Task: estimate the PBE0-D3(BJ)//ωB97X-D3(BJ) result for gaseous Cu(OH)(iPr-amd)⁺ (triplet, cation of: (N,N'-diisopropylacetamidinato)(hydroxo)copper) (remark: the singlet is spin-contaminated, so the true gap is probably about twice this).
Answer: ΔE_elec(singlet − triplet) 0.09 eV